Simulation summary

* NaCl-type ZnTe: PET-OMat-S (machine-learned potential) aggregate compressional wave velocity VP 3.737 km s⁻¹, isotropic aggregate VS 2.024 km s⁻¹, Debye temperature from elastic constants 232.6 K [experiment: ZnTe (F-43m): longitudinal speed of sound 3.8 km/s (298 K); ZnTe (zincblende, F-43m): Debye temperature 223 K (from elastic constants, low-temperature limit)]